DFT results

Compound, Case, Theory, Remark, gas-phase electronic term ΔE‡_gas of the Gibbs energy of activation at 25 °C [kJ mol⁻¹], Implicit solvation term in ΔG‡ (25 °C) [kJ mol⁻¹], ΔZPVE term in ΔG‡ (25 °C) [kJ mol⁻¹], "ΔH‡_thermal (25 °C, excl. ZPE) [kJ mol⁻¹]", Entropy term (-TΔS) of the free energy barrier at 25 °C [kJ mol⁻¹]
cleavage of the Sc–O bond by H3PO4 in water for the Sc(OH)F(H2O)-OSc(OH)2(H2O) cluster model of Sc2O3, "pathway with the entering group first bound to the metal, at 1 M etchant with 3 more explicit waters", ωB97M-V/SMD//B3LYP-D4, "this method missed its lab check; the metal has fewer neighbors than in many solids, so may react far more easily than its film; the metal may hold too few waters; ωB97M-V's barriers on metals are below measured ones; forms with a further bridge, which can be much lower, were left out", 54.7, -6.3, -1.7, -3.6, 7.9
the aqueous cleavage of the Si-Ge bond of Si(GeH3)(OH)F-GeH3 (a cluster model of SiGe) by F⁻, "3 further explicit waters, etchant at 1 mol/L, associative path", ωB97M-V/SMD//B3LYP-D4, this method missed its lab check; ωB97M-V's barriers for Ge and SiGe are far above those from measured etch rates, -132.9, 88.0, 9.4, -3.7, 64.5
rupture of the Mo–O bond of MoO2(OH)-OMoO2OH (a molecular model of MoO3) on attack by acetic acid in water, "pathway with the entering group first bound to the metal, at 1 M etchant with 3 more explicit waters", ωB97M-V/SMD//B3LYP-D4, "this method missed its lab check; the metal has fewer neighbors than in many solids, so may react far more easily than its film; the metal may hold too few waters; ωB97M-V's barriers on metals are below measured ones; forms with a further bridge, which can be much lower, were left out", 22.4, 29.2, -9.2, -1.2, 0.9
aqueous-phase reaction in which peroxyacetic acid oxidizes the Ge-Ge bond of the germanium model cluster Ge(OH)F2-GeH3, "stepwise oxidation mechanism, 3 additional explicit waters, etchant concentration 1 mol/L", ωB97M-V/SMD//B3LYP-D4, "this method missed its lab check; B3LYP-D4 and ωB97M-V disagree, so the saddle may be misplaced; ωB97M-V's barriers for Ge and SiGe are far above those from measured etch rates", 38.7, -0.4, 1.4, -1.4, 56.3